{"formula": "C11b Ti2Pd", "case": "(100) in-plane biaxial strain of -4.5%", "xc": "LDA", "lowest optical-branch frequency at the BZ center (negative for an imaginary mode) [cm^-1]": 172.8}
{"formula": "LaAuF6", "sg": "Fm-3m, no. 225", "xc": "PBEsol", "lowest optical-branch frequency at the BZ center (negative for an imaginary mode) [cm^-1]": -185.8}
{"formula": "InGaSe3", "sg": "P21/m, no. 11", "xc": "LDA", "lowest optical-branch frequency at the BZ center (negative for an imaginary mode) [cm^-1]": 26.08}
{"formula": "BaRh2Sn2", "sg": "I4/mmm, no. 139", "xc": "r2SCAN", "lowest optical-branch frequency at the BZ center (negative for an imaginary mode) [cm^-1]": 88.98}
{"formula": "B2NP", "sg": "I-42d", "case": "-1% uniaxial strain along [100]", "xc": "r2SCAN", "lowest optical-branch frequency at the BZ center (negative for an imaginary mode) [cm^-1]": 412.5, "isotropic average of the lattice thermal conductivity tensor at 300 K [W/(m K)]": 193.1, "κ_lat ⊥ c at 300 K [W/(m K)]": 199.5, "c-axis phonon thermal conductivity κph at T = 300 K [W/(m K)]": 180.2, "orientation-averaged phonon thermal conductivity at 300 K for isotopically pure material [W/(m K)]": 208.3}
{"formula": "BaFeSeO6", "sg": "P312", "xc": "SevenNet-l3i5 (machine-learned potential)", "lowest optical-branch frequency at the BZ center (negative for an imaginary mode) [cm^-1]": 88.72}
{"formula": "Al2SnTe", "sg": "I-42d, no. 122", "xc": "PBEsol", "lowest optical-branch frequency at the BZ center (negative for an imaginary mode) [cm^-1]": 53.24}
{"formula": "post-perovskite calcium stannate", "case": "uniaxial strain ∥ [100]: -1%", "xc": "r2SCAN", "lowest optical-branch frequency at the BZ center (negative for an imaginary mode) [cm^-1]": 90.97, "mean high-frequency relative permittivity": 3.899, "isotropically averaged refractive index n(λ → ∞)": 1.975}
{"formula": "SnS2", "sg": "R-3m", "case": "+4.5% uniaxial strain along [1-100], other dimensions held", "xc": "rVV10", "lowest optical-branch frequency at the BZ center (negative for an imaginary mode) [cm^-1]": 22.10}
{"formula": "Cs3NaAu4", "sg": "Pm-3m, no. 221", "xc": "PBEsol", "remark": "doubtful: two programs disagree under PBEsol", "lowest optical-branch frequency at the BZ center (negative for an imaginary mode) [cm^-1]": -58.76}
{"formula": "VMn2Al", "sg": "Fm-3m, no. 225", "xc": "SevenNet-0 (machine-learned potential)", "lowest optical-branch frequency at the BZ center (negative for an imaginary mode) [cm^-1]": 141.6}
{"formula": "ScInAl2N4", "sg": "C2/m, no. 12", "xc": "PET-OMat-S (machine-learned potential)", "lowest optical-branch frequency at the BZ center (negative for an imaginary mode) [cm^-1]": 162.7, "isotropic average of the lattice thermal conductivity tensor at 300 K [W/(m K)]": 9.899, "orientation-averaged phonon thermal conductivity at 300 K for isotopically pure material [W/(m K)]": 9.905}
{"formula": "Cd3ZnS2Te2", "sg": "P3m1", "case": "at 6 GPa", "xc": "Stillinger-Weber (force field)", "lowest optical-branch frequency at the BZ center (negative for an imaginary mode) [cm^-1]": 45.12}
{"formula": "tetrataenite (NiFe)", "case": "(110) in-plane biaxial strain of +1.5%", "xc": "PBEsol", "lowest optical-branch frequency at the BZ center (negative for an imaginary mode) [cm^-1]": 198.6}
{"formula": "MgAgZn2", "sg": "I4/mmm, no. 139", "xc": "PET-MAD-S 1.6 (machine-learned potential)", "lowest optical-branch frequency at the BZ center (negative for an imaginary mode) [cm^-1]": 113.7}
{"formula": "Fe2CoPb", "sg": "F-43m, no. 216", "xc": "HSE06", "remark": "doubtful: the run may have ended in a false, metastable or unconverged electronic or spin state", "lowest optical-branch frequency at the BZ center (negative for an imaginary mode) [cm^-1]": -201.3}
{"formula": "Sc2AlN3", "sg": "I4/mmm, no. 139", "case": "+2.25% [001] uniaxial strain, lateral dimensions fixed", "xc": "PET-MAD-S 1.6 (machine-learned potential)", "lowest optical-branch frequency at the BZ center (negative for an imaginary mode) [cm^-1]": 82.73}
{"formula": "LaAuZn2Ga", "sg": "I4mm, no. 107", "xc": "MACE-MPA-0 (machine-learned potential)", "lowest optical-branch frequency at the BZ center (negative for an imaginary mode) [cm^-1]": 48.89}
{"formula": "WMo2", "sg": "P-1", "case": "+3% biaxial strain in the (010) plane", "xc": "r2SCAN", "lowest optical-branch frequency at the BZ center (negative for an imaginary mode) [cm^-1]": 116.2}
{"formula": "Al3GaSb2Bi2", "sg": "Fmm2", "case": "-1% uniaxial strain along [010]", "xc": "HSE06", "lowest optical-branch frequency at the BZ center (negative for an imaginary mode) [cm^-1]": 54.18}
{"formula": "KZn2AlS4", "sg": "I-42m, no. 121", "xc": "PBEsol", "lowest optical-branch frequency at the BZ center (negative for an imaginary mode) [cm^-1]": 70.21, "mean high-frequency relative permittivity": 5.441, "isotropically averaged refractive index n(λ → ∞)": 2.333, "Δn (ne − no)": -0.164}
{"formula": "GeSi5C2", "sg": "Pmm2", "case": "+3.6% uniaxial strain along [100]", "xc": "HISS", "lowest optical-branch frequency at the BZ center (negative for an imaginary mode) [cm^-1]": 118.5}
{"formula": "BaCaMg2In2", "sg": "P-3m1, no. 164", "xc": "HSE06", "lowest optical-branch frequency at the BZ center (negative for an imaginary mode) [cm^-1]": 57.48}
{"formula": "D022 VNi3", "case": "+2.25% [100]/[001] shear strain", "xc": "MEAM (force field)", "lowest optical-branch frequency at the BZ center (negative for an imaginary mode) [cm^-1]": 129.2}